{"compound": "PbTiS3", "space_group": "P4mm", "method": "MACE-MPA-0 (machine-learned potential)", "average volume per atom [A^3/atom]": 24.8}
{"compound": "Ge5C3", "space_group": "P-43m", "method": "GGA-PBEsol", "average volume per atom [A^3/atom]": 14.3}